Relaxed structures from a DFT study of Rh on Zr's site in HfZrO4 (P21)

They can include metastable forms and reference structures, such as a clean host or a free molecule. Learned potentials proposed many of the starting structures, and made any amorphous part.

A periodic cell (Hf16O64RhZr15, charge -4, atomic moments summing to 0.9 μB), relaxed in HSE06 with forces of up to 0.11 eV/Å left:
96
Lattice="-0.0046 0 10.5321 10.0993 0 5.2652 -0.0023 10.1551 5.266" pbc="T T T"
O 1.905 0.033 2.087
O 2.922 3.36 3.463
O 0.166 6.406 3.819
O 5.227 1.283 3.863
O 0.123 1.241 3.994
O 0.011 3.959 4.222
O 7.851 0.766 4.527
O 2.848 5.81 4.543
O 2.881 0.71 4.599
Hf 3.868 2.549 5.059
Hf 6.219 0.009 5.442
Hf 1.135 0.071 5.406
Hf 1.183 5.075 5.432
O 2.116 8.17 5.849
O 2.207 3.277 6.015
O 7.225 3.253 5.983
O 9.786 1.172 6.417
O 4.866 6.33 6.43
O 4.85 1.262 6.472
O 4.863 3.803 6.712
O 2.139 0.716 7.208
O 7.195 0.698 7.192
O 2.162 5.764 7.209
O 7.219 5.783 7.194
Zr 6.215 7.601 7.721
Zr 1.213 7.678 7.689
Zr 6.212 2.518 7.754
Zr 1.183 2.566 7.765
Zr 3.812 10.154 8.044
Zr 3.851 0.001 8.056
Zr 8.998 0.076 8.059
Zr 8.968 5.025 8.055
Zr 3.838 5.053 8.115
O 7.898 3.246 8.608
O 2.955 8.227 8.581
O 7.909 8.349 8.589
O 2.885 3.199 8.682
O 5.189 1.25 9.117
O 5.207 6.339 9.083
O 0.15 6.389 9.09
O 0.175 1.304 9.157
O 0.266 3.835 9.342
O 0.19 8.889 9.306
O 5.233 8.898 9.326
O 5.229 3.802 9.384
O 7.841 0.76 9.792
O 2.81 5.885 9.793
O 7.854 5.856 9.816
O 2.852 0.629 9.866
Hf 8.964 2.537 10.342
Hf 3.852 7.611 10.35
Hf 8.898 7.594 10.339
Hf 3.792 2.442 10.485
Hf 6.239 5.032 10.71
Hf 1.146 5.143 10.758
O 2.181 8.416 11.196
O 7.213 8.352 11.204
O 7.317 3.299 11.275
O 2.521 3.777 11.335
O 4.964 1.229 11.716
O 4.888 6.329 11.658
O 9.912 6.329 11.703
O 9.89 1.321 11.802
O 9.83 8.817 11.895
O 4.855 8.876 11.943
O 5.011 3.79 12.036
O 9.961 3.824 12.016
O 7.241 0.695 12.43
Rh 2.099 2.078 12.479
O 7.254 5.819 12.453
O 2.161 5.996 12.451
Zr 6.288 2.522 13.046
Zr 6.226 7.603 12.984
Zr 1.145 7.707 12.97
Zr 3.755 4.996 13.258
Zr 8.942 5.092 13.327
Zr 8.907 0.048 13.355
O 7.982 3.274 13.913
O 2.874 8.353 13.85
O 7.907 8.353 13.867
O 5.187 6.331 14.326
O 5.299 3.794 14.641
O 0.14 8.922 14.572
O 5.234 8.869 14.574
O 7.883 5.839 15.093
Hf 3.862 7.571 15.575
Hf 8.91 7.643 15.585
Hf 8.986 2.585 15.701
Hf 6.225 10.128 15.938
Hf 6.228 5.055 15.979
Hf 1.111 10.115 15.996
O 7.226 8.338 16.488
O 9.898 6.452 16.994
O 9.804 3.936 17.062
O 4.83 8.86 17.179
O 9.879 8.963 17.163

A periodic cell (Hf16O64RhZr15, charge -5), relaxed in HSE06:
96
Lattice="-0.0046 0 10.5321 10.0993 0 5.2652 -0.0023 10.1551 5.266" pbc="T T T"
O 1.823 0.023 2.193
Zr 3.782 0.029 2.747
O 2.862 3.401 3.54
O 5.202 1.286 3.846
O 0.166 6.415 3.814
O 0.108 1.243 4.007
O 0.003 3.97 4.233
O 7.82 0.784 4.507
O 2.876 0.722 4.594
O 2.842 5.839 4.553
Hf 3.854 2.55 5.056
Hf 6.214 0.009 5.436
Hf 1.132 0.076 5.398
Hf 1.2 5.068 5.437
O 2.149 8.21 5.868
O 2.207 3.282 6.049
O 7.223 3.255 5.988
O 9.647 1.148 6.435
O 4.87 6.34 6.426
O 4.843 1.264 6.465
O 4.858 3.808 6.711
O 2.132 0.716 7.199
O 7.149 0.672 7.209
O 2.171 5.771 7.212
O 7.218 5.785 7.194
Zr 6.21 7.614 7.721
Zr 1.22 7.694 7.686
Zr 6.205 2.518 7.758
Zr 1.177 2.565 7.778
Zr 8.981 0.067 8.06
Zr 3.842 5.048 8.123
Zr 8.961 5.034 8.061
O 7.9 3.244 8.606
O 2.966 8.229 8.576
O 7.918 8.348 8.587
O 2.879 3.196 8.693
O 5.193 1.241 9.105
O 5.205 6.341 9.073
O 0.154 6.397 9.088
O 0.158 1.325 9.17
O 0.181 8.886 9.314
O 5.248 8.896 9.315
O 0.274 3.85 9.351
O 5.244 3.805 9.37
O 2.894 0.534 9.797
O 7.837 0.765 9.79
O 2.812 5.886 9.798
O 7.856 5.861 9.819
Hf 8.967 2.538 10.344
Hf 3.861 7.617 10.34
Hf 8.921 7.611 10.335
Hf 3.755 2.364 10.476
Hf 6.24 5.022 10.71
Hf 1.149 0.041 10.803
Hf 1.168 5.134 10.778
O 2.183 8.42 11.187
O 7.227 8.359 11.201
O 7.325 3.297 11.276
O 2.568 3.796 11.384
O 4.9 6.331 11.642
O 5.01 1.236 11.699
O 9.93 6.331 11.694
O 9.891 1.324 11.808
O 9.838 8.813 11.896
O 4.858 8.863 11.918
O 9.961 3.826 12.026
O 5.041 3.798 12.063
Rh 2.103 2.01 12.308
O 7.258 0.683 12.422
O 7.268 5.821 12.452
O 2.155 6.001 12.461
Zr 6.3 2.511 13.049
Zr 6.223 7.591 12.972
Zr 1.147 7.723 12.976
Zr 3.729 4.953 13.257
Zr 8.951 5.099 13.331
Zr 3.853 10.143 13.294
Zr 8.921 0.049 13.369
O 2.899 8.317 13.819
O 7.986 3.285 13.916
O 7.905 8.335 13.868
O 5.197 6.316 14.325
O 5.294 3.782 14.648
O 0.155 8.943 14.568
O 5.252 8.861 14.555
O 7.89 5.829 15.1
Hf 3.865 7.583 15.563
Hf 8.916 7.637 15.588
Hf 8.988 2.594 15.711
Hf 6.234 10.122 15.93
Hf 6.221 5.058 15.974
O 7.226 8.328 16.486
O 9.904 6.45 16.995
O 9.814 3.936 17.077
O 4.832 8.873 17.171
O 9.877 8.966 17.159

A periodic cell (Hf16O64RhZr15, charge +3, atomic moments summing to 1.7 μB), relaxed in DD-RSH-CAM:
96
Lattice="-0.0046 0 10.5321 10.0993 0 5.2652 -0.0023 10.1551 5.266" pbc="T T T"
O 2.116 0.918 1.923
Rh 1.041 2.425 2.402
O 2.601 3.191 3.362
O 0.185 1.335 3.754
O 5.21 1.273 3.834
O 0.154 6.322 3.847
O 0.214 3.766 4.002
O 2.869 0.719 4.56
O 7.905 0.751 4.553
Hf 3.907 2.454 5.183
Hf 1.192 5.092 5.443
O 2.251 3.329 5.938
O 7.283 3.323 5.976
O 2.259 8.485 6.027
O 4.877 6.329 6.435
O 4.903 1.243 6.46
O 9.926 1.33 6.487
O 4.897 3.777 6.708
O 2.197 5.85 7.139
O 7.241 0.737 7.166
O 2.22 0.761 7.173
O 7.226 5.797 7.157
Zr 1.189 2.515 7.711
Zr 6.269 2.536 7.729
Zr 1.188 7.636 7.729
Zr 6.25 7.588 7.738
Zr 3.863 5.07 8.055
Zr 8.894 5.067 8.082
Zr 3.885 10.126 8.089
O 7.932 3.279 8.631
O 7.917 8.344 8.636
O 2.852 8.382 8.646
O 2.831 3.289 8.688
O 0.152 1.272 9.079
O 5.216 1.271 9.107
O 5.203 6.342 9.108
O 0.168 6.372 9.111
O 5.244 3.802 9.333
O 0.16 3.82 9.389
O 0.16 8.929 9.366
O 5.213 8.896 9.352
O 2.816 0.788 9.831
O 7.912 0.77 9.816
O 7.882 5.825 9.803
O 2.824 5.856 9.795
Hf 3.982 2.466 10.296
Hf 8.908 2.526 10.361
Hf 3.876 7.609 10.359
Hf 8.921 7.607 10.359
Hf 1.145 5.174 10.642
Hf 6.234 5.072 10.686
Hf 1.232 10.099 10.724
Hf 6.253 10.117 10.709
O 7.224 3.297 11.242
O 2.229 8.353 11.279
O 7.276 8.372 11.259
O 2.179 3.268 11.352
O 4.882 1.233 11.714
O 9.96 1.247 11.659
O 4.871 6.334 11.726
O 9.93 6.37 11.721
O 9.94 3.808 11.932
O 4.746 3.762 11.954
O 4.9 8.872 11.974
O 9.949 8.924 11.953
O 7.247 0.758 12.443
O 2.185 5.771 12.395
O 7.223 5.799 12.426
Zr 6.213 2.52 12.979
Zr 1.197 7.577 13.025
Zr 6.257 7.614 13.005
Zr 8.898 5.085 13.327
Zr 3.901 5.182 13.313
Zr 3.868 10.113 13.339
Zr 8.89 10.139 13.329
O 7.878 3.295 13.884
O 2.861 8.345 13.91
O 7.915 8.361 13.906
O 5.22 6.371 14.373
O 5.067 3.811 14.603
O 0.179 8.877 14.627
O 5.213 8.893 14.645
O 2.812 5.853 15.032
O 7.87 5.857 15.063
Hf 8.863 2.517 15.567
Hf 8.911 7.619 15.633
Hf 3.878 7.625 15.656
Hf 1.158 10.139 15.932
Hf 6.218 5.066 15.961
Hf 6.26 10.121 15.989
O 7.29 8.399 16.539
O 9.895 6.296 16.974
O 10.013 3.734 17.253
O 9.962 8.844 17.25
O 4.905 8.865 17.251
Zr 8.91 10.117 18.568

A periodic cell (Hf16O64RhZr15, charge +2, atomic moments summing to 2.7 μB), relaxed in DD-RSH-CAM with forces of up to 0.15 eV/Å left:
96
Lattice="-0.0046 0 10.5321 10.0993 0 5.2652 -0.0023 10.1551 5.266" pbc="T T T"
O 2.198 0.755 1.962
Rh 1.191 2.367 2.141
O 2.513 3.187 3.23
O 0.142 1.443 3.644
O 0.159 6.395 3.848
O 5.264 1.259 3.882
O 2.868 0.732 4.516
O 7.909 0.74 4.526
O 2.819 5.829 4.512
Hf 3.895 2.45 5.2
Hf 1.16 5.104 5.467
O 2.23 3.313 5.901
O 7.275 3.308 5.98
O 2.232 8.41 5.989
O 10.044 1.306 6.328
O 4.88 6.303 6.427
O 4.891 1.236 6.475
O 4.894 3.768 6.718
O 7.279 0.783 7.142
O 2.234 0.746 7.16
O 7.229 5.777 7.157
O 2.195 5.857 7.182
Zr 1.194 2.512 7.724
Zr 6.29 7.531 7.735
Zr 1.182 7.632 7.737
Zr 6.251 2.542 7.761
Zr 8.921 0.031 8.069
Zr 3.853 5.066 8.062
Zr 8.938 5.053 8.13
Zr 4.031 10.059 8.151
O 2.855 3.27 8.623
O 7.874 3.305 8.643
O 2.869 8.365 8.643
O 7.903 8.377 8.628
O 0.129 1.255 8.993
O 5.208 1.261 9.121
O 5.186 6.34 9.102
O 0.165 6.38 9.113
O 0.187 8.956 9.341
O 0.097 3.822 9.438
O 5.215 3.807 9.365
O 5.231 8.87 9.396
O 10.062 3.986 9.576
O 7.89 0.76 9.792
O 2.827 5.814 9.828
O 7.823 5.918 9.794
O 2.817 0.757 9.867
Hf 3.904 2.514 10.338
Hf 8.908 2.55 10.36
Hf 3.856 7.569 10.373
Hf 8.906 7.612 10.355
Hf 1.164 5.07 10.716
Hf 6.237 5.075 10.697
Hf 1.24 10.123 10.702
Hf 6.274 10.129 10.739
O 2.173 3.229 11.188
O 7.242 3.331 11.264
O 2.237 8.385 11.263
O 7.287 8.398 11.278
O 9.973 1.256 11.61
O 4.873 6.332 11.731
O 9.908 6.383 11.734
O 4.83 1.225 11.752
O 9.964 8.941 11.936
O 4.799 3.775 11.98
O 4.915 8.869 12.003
O 9.967 3.807 12.085
O 7.231 0.793 12.412
O 2.198 5.829 12.414
O 7.227 5.816 12.436
Zr 6.201 2.544 12.982
Zr 1.183 7.585 12.993
Zr 6.279 7.61 13.026
Zr 3.886 5.172 13.303
Zr 8.908 5.091 13.358
Zr 3.878 10.109 13.351
O 7.827 3.317 13.919
O 2.842 8.356 13.918
O 7.931 8.386 13.907
O 5.21 6.351 14.364
O 5.027 3.789 14.613
O 0.152 8.879 14.567
O 5.211 8.873 14.659
O 7.853 5.885 15.079
Hf 8.844 2.505 15.56
Hf 3.869 7.584 15.65
Hf 8.935 7.622 15.627
Hf 1.149 10.052 15.828
Hf 6.227 5.046 15.966
Hf 6.25 10.123 15.975
O 7.312 8.415 16.543
O 9.91 6.306 16.981
O 9.957 8.859 17.21
O 4.935 8.829 17.266
O 10.072 3.78 17.389
Zr 8.885 10.126 18.518

A periodic cell (Hf16O64RhZr15, charge +1, atomic moments summing to 1.8 μB), relaxed in DD-RSH-CAM with forces of up to 0.34 eV/Å left:
96
Lattice="-0.0046 0 10.5321 10.0993 0 5.2652 -0.0023 10.1551 5.266" pbc="T T T"
O 2.18 0.686 1.91
Rh 1.174 2.335 2.199
O 2.55 3.18 3.24
O 0.168 1.401 3.703
O 5.219 1.267 3.835
O 0.163 6.401 3.841
O 2.871 0.728 4.547
O 7.895 0.77 4.532
O 2.831 5.822 4.523
Hf 3.896 2.451 5.18
Hf 1.168 5.1 5.463
O 2.227 3.305 5.892
O 7.269 3.313 5.981
O 2.225 8.377 5.978
O 9.974 1.282 6.382
O 4.88 6.317 6.434
O 4.895 1.24 6.451
O 4.894 3.774 6.726
O 7.262 0.756 7.15
O 2.215 0.751 7.153
O 2.19 5.83 7.191
O 7.228 5.792 7.172
Zr 1.195 2.519 7.733
Zr 1.177 7.624 7.735
Zr 6.267 7.572 7.742
Zr 6.251 2.529 7.757
Zr 8.926 0.024 8.063
Zr 3.856 5.067 8.075
Zr 8.938 5.053 8.118
Zr 3.901 10.105 8.084
O 2.857 3.27 8.621
O 7.885 3.289 8.635
O 2.869 8.331 8.632
O 7.907 8.392 8.633
O 0.141 1.288 9.04
O 5.213 1.257 9.098
O 5.195 6.342 9.105
O 0.162 6.378 9.114
O 0.177 8.94 9.346
O 0.115 3.832 9.425
O 5.216 3.802 9.379
O 5.217 8.879 9.373
O 10.078 3.974 9.554
O 2.837 0.739 9.801
O 7.896 0.765 9.793
O 2.835 5.802 9.841
O 7.841 5.909 9.802
Hf 3.89 2.499 10.346
Hf 8.911 2.555 10.366
Hf 3.86 7.591 10.363
Hf 8.928 7.629 10.355
Hf 1.178 5.051 10.734
Hf 6.241 5.081 10.698
Hf 1.217 10.146 10.688
Hf 6.258 10.122 10.704
O 2.18 3.205 11.215
O 7.255 3.339 11.261
O 2.228 8.393 11.251
O 7.281 8.392 11.263
O 9.959 1.27 11.642
O 4.874 1.244 11.708
O 4.872 6.335 11.729
O 9.914 6.374 11.726
O 9.944 8.912 11.944
O 4.819 3.779 11.997
O 4.911 8.87 11.98
O 9.972 3.812 12.074
O 7.248 0.784 12.416
O 2.196 5.83 12.426
O 7.229 5.82 12.442
Zr 6.215 2.534 12.986
Zr 1.184 7.607 12.993
Zr 6.273 7.619 13.014
Zr 3.89 5.169 13.305
Zr 3.869 10.117 13.333
Zr 8.91 5.09 13.356
O 7.847 3.317 13.918
O 2.867 8.332 13.895
O 7.928 8.375 13.905
O 5.217 6.356 14.365
O 5.047 3.803 14.626
O 0.171 8.91 14.594
O 5.22 8.88 14.642
O 7.861 5.874 15.089
Hf 8.871 2.528 15.591
Hf 3.877 7.593 15.641
Hf 8.931 7.617 15.633
Hf 1.195 10.103 15.915
Hf 6.228 5.054 15.98
Hf 6.252 10.13 15.969
O 7.291 8.399 16.536
O 9.917 6.311 16.984
O 4.907 8.853 17.248
O 9.946 8.875 17.216
O 10.036 3.761 17.34
Zr 8.907 10.147 18.555

A periodic cell (Hf16O64RhZr15, atomic moments summing to 1 μB), relaxed in DD-RSH-CAM with forces of up to 0.11 eV/Å left:
96
Lattice="-0.0046 0 10.5321 10.0993 0 5.2652 -0.0023 10.1551 5.266" pbc="T T T"
O 2.197 0.706 1.905
Rh 1.26 2.368 2.244
O 2.719 3.206 3.293
O 5.225 1.246 3.817
O 0.206 1.377 3.754
O 0.153 6.398 3.826
O 2.864 0.71 4.548
O 7.896 0.768 4.55
O 2.817 5.821 4.539
Hf 3.808 2.491 5.073
Hf 1.194 0.007 5.418
Hf 1.163 5.08 5.46
O 2.214 3.309 5.988
O 7.285 3.326 5.985
O 2.229 8.393 5.976
O 4.875 1.27 6.423
O 9.994 1.3 6.43
O 4.88 6.339 6.426
O 4.892 3.808 6.708
O 2.193 0.74 7.163
O 7.256 0.758 7.151
O 2.186 5.838 7.191
O 7.226 5.795 7.173
Zr 1.197 2.53 7.749
Zr 6.231 2.539 7.725
Zr 1.179 7.625 7.729
Zr 6.261 7.575 7.737
Zr 8.938 0.038 8.068
Zr 8.932 5.046 8.109
Zr 3.853 5.066 8.065
Zr 3.904 10.111 8.077
O 2.861 3.275 8.645
O 7.883 3.269 8.626
O 2.868 8.329 8.621
O 7.908 8.387 8.624
O 0.15 1.281 9.08
O 5.216 1.256 9.087
O 5.188 6.34 9.089
O 0.156 6.374 9.103
O 0.167 8.934 9.345
O 0.134 3.826 9.428
O 5.218 3.802 9.362
O 5.211 8.876 9.371
O 10.075 3.965 9.548
O 7.906 0.743 9.802
O 2.835 0.756 9.802
O 2.829 5.807 9.837
O 7.839 5.902 9.801
Hf 3.897 2.506 10.354
Hf 8.916 2.546 10.364
Hf 3.857 7.587 10.366
Hf 8.911 7.623 10.354
Hf 1.18 5.052 10.744
Hf 6.23 5.072 10.702
Hf 6.234 10.14 10.707
O 2.215 8.389 11.24
O 2.219 3.244 11.251
O 7.27 3.323 11.261
O 7.264 8.385 11.255
O 4.887 1.244 11.697
O 9.943 1.277 11.679
O 4.876 6.333 11.703
O 9.918 6.371 11.713
O 9.943 8.918 11.948
O 4.878 3.787 11.963
O 4.898 8.877 11.978
O 9.961 3.813 12.073
O 7.245 0.753 12.421
O 2.188 5.841 12.431
O 7.233 5.81 12.439
Zr 6.231 2.528 12.991
Zr 1.177 7.616 12.989
Zr 6.246 7.595 13.008
Zr 8.911 0 13.309
Zr 3.817 5.034 13.315
Zr 3.863 10.135 13.318
Zr 8.907 5.084 13.353
O 7.882 3.288 13.913
O 2.853 8.354 13.89
O 7.919 8.365 13.889
O 5.184 6.318 14.346
O 5.126 3.781 14.622
O 0.164 8.911 14.606
O 5.215 8.867 14.63
O 7.856 5.866 15.08
Hf 8.898 2.529 15.624
Hf 3.865 7.58 15.614
Hf 8.922 7.614 15.617
Hf 1.189 10.125 15.927
Hf 6.212 5.059 15.968
Hf 6.246 10.12 15.963
O 7.279 8.378 16.52
O 9.914 6.321 16.971
O 4.91 8.865 17.244
O 9.937 8.886 17.218
O 10.045 3.772 17.347

A periodic cell (Hf16O64RhZr15, charge -1), relaxed in DD-RSH-CAM:
96
Lattice="-0.0046 0 10.5321 10.0993 0 5.2652 -0.0023 10.1551 5.266" pbc="T T T"
O 2.197 0.565 1.937
Rh 1.255 2.307 2.204
O 2.82 3.221 3.313
O 5.232 1.251 3.823
O 0.185 1.357 3.768
O 0.156 6.408 3.823
O 2.868 0.71 4.563
O 7.895 0.778 4.557
O 2.823 5.815 4.554
Hf 3.808 2.509 5.042
Hf 1.183 0.027 5.411
Hf 1.158 5.077 5.46
O 2.204 3.3 5.979
O 7.267 3.314 5.979
O 2.209 8.33 5.955
O 4.876 1.273 6.429
O 9.972 1.277 6.416
O 4.88 6.345 6.429
O 4.889 3.821 6.701
O 2.183 0.733 7.172
O 7.251 0.753 7.159
O 2.175 5.814 7.201
O 7.228 5.801 7.176
Zr 1.196 2.537 7.748
Zr 6.223 2.54 7.719
Zr 1.184 7.622 7.729
Zr 6.26 7.579 7.741
Zr 8.942 0.038 8.065
Zr 8.942 5.047 8.093
Zr 3.851 5.065 8.068
Zr 3.9 10.109 8.084
O 2.877 3.257 8.625
O 7.876 3.265 8.621
O 2.879 8.297 8.619
O 7.909 8.398 8.623
O 0.155 1.297 9.089
O 5.216 1.258 9.091
O 5.187 6.34 9.083
O 0.154 6.378 9.103
O 0.171 8.93 9.344
O 0.153 3.836 9.405
O 5.218 3.806 9.36
O 5.216 8.868 9.381
O 10.058 3.983 9.556
O 7.898 0.734 9.806
O 2.842 0.752 9.815
O 2.832 5.791 9.845
O 7.83 5.917 9.807
Hf 3.89 2.518 10.361
Hf 8.915 2.546 10.353
Hf 3.853 7.581 10.37
Hf 8.912 7.625 10.354
Hf 6.231 5.076 10.701
Hf 6.234 10.149 10.709
Hf 1.165 5.048 10.763
O 2.208 3.239 11.22
O 2.21 8.395 11.232
O 7.272 3.322 11.26
O 7.266 8.39 11.255
O 4.882 1.252 11.704
O 9.938 1.295 11.686
O 4.891 6.344 11.69
O 9.914 6.366 11.712
O 4.886 3.793 11.957
O 4.895 8.882 11.983
O 9.939 8.902 11.951
O 9.964 3.821 12.071
O 7.242 0.753 12.424
O 2.186 5.846 12.44
O 7.233 5.808 12.445
Zr 6.237 2.536 12.999
Zr 1.173 7.636 12.983
Zr 6.239 7.593 13.005
Zr 8.914 0.021 13.328
Zr 3.792 4.994 13.335
Zr 8.914 5.087 13.348
Zr 3.863 10.143 13.316
O 7.901 3.287 13.909
O 2.858 8.357 13.884
O 7.917 8.357 13.886
O 5.186 6.318 14.349
O 5.189 3.785 14.622
O 0.164 8.92 14.608
O 5.217 8.871 14.629
O 7.868 5.862 15.089
Hf 8.921 2.558 15.644
Hf 3.868 7.573 15.604
Hf 8.923 7.627 15.615
Hf 6.217 5.063 15.968
Hf 1.203 10.119 15.951
Hf 6.238 10.126 15.967
O 7.272 8.376 16.518
O 9.925 6.377 16.974
O 4.907 8.867 17.243
O 9.933 8.919 17.218
O 9.952 3.839 17.285

A periodic cell (Hf16O64RhZr15, charge -2, atomic moments summing to 1 μB), relaxed in DD-RSH-CAM with forces of up to 0.11 eV/Å left:
96
Lattice="-0.0046 0 10.5321 10.0993 0 5.2652 -0.0023 10.1551 5.266" pbc="T T T"
O 2.163 0.206 1.942
Rh 1.351 2.32 2.328
O 2.9 3.23 3.371
O 0.162 6.414 3.818
O 0.2 1.329 3.886
O 5.244 1.272 3.858
O 2.841 5.786 4.549
O 2.883 0.702 4.576
O 7.899 0.756 4.567
Hf 3.839 2.521 5.069
Hf 1.169 0.056 5.421
Hf 1.158 5.091 5.446
Hf 6.24 0 5.452
O 2.147 8.191 5.876
O 2.191 3.289 5.98
O 7.207 3.252 5.956
O 4.883 6.333 6.424
O 4.872 1.261 6.461
O 9.964 1.299 6.458
O 4.876 3.812 6.706
O 2.173 0.733 7.191
O 7.246 0.731 7.18
O 2.161 5.783 7.206
O 7.228 5.793 7.172
Zr 6.223 2.529 7.723
Zr 1.185 2.562 7.748
Zr 6.255 7.579 7.731
Zr 1.209 7.66 7.696
Zr 8.977 0.072 8.071
Zr 8.947 5.048 8.063
Zr 3.844 5.07 8.076
Zr 3.889 10.084 8.101
O 2.89 3.244 8.624
O 7.89 3.259 8.607
O 2.931 8.212 8.611
O 7.911 8.384 8.607
O 0.152 1.315 9.115
O 5.214 1.259 9.115
O 5.202 6.337 9.084
O 0.155 6.397 9.09
O 0.204 3.841 9.319
O 0.186 8.935 9.328
O 5.218 3.807 9.37
O 5.222 8.873 9.379
O 10.085 3.98 9.499
O 7.893 0.752 9.816
O 2.844 5.783 9.845
O 7.841 5.904 9.807
O 2.832 0.763 9.852
Hf 8.913 7.629 10.345
Hf 3.863 2.54 10.385
Hf 8.931 2.563 10.357
Hf 3.853 7.574 10.376
Hf 1.147 5.067 10.747
Hf 6.239 5.075 10.7
O 2.233 3.334 11.248
O 2.207 8.398 11.219
O 7.247 8.367 11.236
O 7.27 3.316 11.258
O 4.855 1.255 11.732
O 9.92 1.32 11.735
O 4.893 6.337 11.688
O 9.91 6.369 11.709
O 9.896 8.898 11.925
O 4.902 3.794 11.969
O 9.946 3.836 12.018
O 4.891 8.885 11.988
O 7.223 0.746 12.439
O 7.237 5.812 12.446
O 2.173 5.857 12.444
Zr 6.238 2.54 13.02
Zr 6.245 7.605 13.002
Zr 1.168 7.66 12.974
Zr 8.913 0.039 13.346
Zr 3.793 4.999 13.329
Zr 8.93 5.104 13.334
Zr 3.859 10.152 13.333
O 7.914 3.299 13.909
O 2.873 8.357 13.868
O 7.92 8.374 13.876
O 5.186 6.33 14.339
O 5.215 3.806 14.625
O 0.16 8.931 14.593
O 5.219 8.881 14.627
O 7.874 5.872 15.086
Hf 3.868 7.563 15.595
Hf 8.927 7.648 15.598
Hf 8.949 2.588 15.652
Hf 6.231 5.051 15.967
Hf 1.178 10.128 15.98
Hf 6.225 10.143 15.971
O 7.267 8.382 16.508
O 9.946 6.441 16.972
O 9.733 3.957 17.052
O 4.897 8.853 17.23
O 9.93 8.955 17.205

A periodic cell (Hf16O64RhZr15, charge -3), relaxed in DD-RSH-CAM with forces of up to 0.15 eV/Å left:
96
Lattice="-0.0046 0 10.5321 10.0993 0 5.2652 -0.0023 10.1551 5.266" pbc="T T T"
O 2.17 0.285 1.918
Rh 1.251 3.486 2.463
O 3.014 3.276 3.398
O 0.197 6.405 3.818
O 5.224 1.268 3.861
O 0.067 1.208 3.985
O 0.091 3.878 4.176
O 7.842 0.735 4.527
O 2.842 5.819 4.518
O 2.853 0.746 4.58
Hf 3.869 2.522 5.082
Hf 1.136 0.079 5.406
Hf 1.181 5.093 5.432
O 2.16 8.187 5.904
O 7.212 3.235 5.962
O 2.208 3.303 5.972
O 9.798 1.147 6.378
O 4.887 6.322 6.412
O 4.865 1.249 6.464
O 4.891 3.793 6.706
O 7.215 0.713 7.189
O 2.163 0.771 7.187
O 2.174 5.769 7.178
O 7.248 5.795 7.171
Zr 6.248 2.505 7.73
Zr 1.181 2.567 7.749
Zr 1.21 7.628 7.711
Zr 6.239 7.583 7.742
Zr 3.839 0.02 8.074
Zr 8.987 0.056 8.055
Zr 3.861 5.059 8.06
Zr 8.969 5.066 8.066
Zr 3.826 10.105 8.111
O 2.891 3.256 8.622
O 7.904 3.285 8.615
O 2.904 8.239 8.633
O 7.911 8.347 8.61
O 0.138 1.318 9.104
O 5.182 1.273 9.113
O 5.211 6.314 9.059
O 0.147 6.373 9.089
O 0.22 3.833 9.328
O 0.189 8.883 9.332
O 5.226 3.802 9.367
O 5.202 8.848 9.41
O 2.803 0.81 9.846
O 7.796 0.782 9.802
O 2.829 5.808 9.777
O 7.892 5.87 9.807
Hf 8.923 2.5 10.345
Hf 3.874 2.541 10.382
Hf 3.807 7.55 10.418
Hf 8.935 7.626 10.353
Hf 1.18 5.077 10.741
Hf 6.271 5.055 10.69
Hf 6.213 10.131 10.718
Hf 1.161 0.003 10.77
O 2.298 3.434 11.244
O 7.27 8.37 11.239
O 2.203 8.491 11.214
O 7.27 3.287 11.262
O 4.992 6.359 11.637
O 4.854 1.27 11.73
O 9.923 6.34 11.697
O 9.891 1.318 11.778
O 4.923 3.818 11.972
O 9.952 3.835 11.985
O 9.918 8.834 11.957
O 4.882 8.875 12.016
O 2.394 6.143 12.281
O 7.208 0.721 12.444
O 7.265 5.799 12.448
Zr 6.235 2.536 13.027
Zr 6.25 7.601 12.995
Zr 1.19 7.696 12.959
Zr 3.791 5.026 13.315
Zr 8.936 5.071 13.333
Zr 8.9 0.03 13.352
O 7.931 3.269 13.893
O 7.918 8.347 13.892
O 2.851 8.421 13.905
O 5.188 6.349 14.327
O 5.274 3.809 14.625
O 0.142 8.939 14.613
O 5.211 8.893 14.639
O 7.884 5.847 15.092
Hf 8.944 2.518 15.65
Hf 3.869 7.585 15.604
Hf 8.919 7.633 15.6
Hf 6.248 5.039 15.97
Hf 6.203 10.144 15.985
O 7.255 8.369 16.507
O 9.971 6.408 16.992
O 9.715 3.871 17.052
O 4.877 8.852 17.248
O 9.912 8.942 17.201
